crystal  symmetry  functional  density of electronic states at ε_F [per eV per atom]
NSnTi6  R-3m, no. 166  r²SCAN  0.46
CsCl-type MgTb  -  r²SCAN  1.31